compound & space group & method & ΔE$_{f}$ [eV per atom] \\
\hline
tetragonal BaPd$_{2}$Pb$_{2}$ & #129 & PBEsol & -0.51 \\